Computed values

Compound & Space group & Method & Heat of formation [eV/atom] \\
\hline
TiNiGe & P4/nmm & r2SCAN & -0.7 \\